Computed values

crystal	system	method	result
gaseous (SiCl3)2O⁺	doublet, cation of: hexachlorodisiloxane	ωB97X-D3(BJ)	spin population (Hirshfeld) of each silicon atom 0.01; Hirshfeld atomic spin population of oxygen 0.00
gaseous hmds	name: bis(trimethylsilyl)aminyl radical	ωB97X-D3(BJ)	spin population (Hirshfeld) of each silicon atom 0.06; Hirshfeld atomic spin population of nitrogen 0.76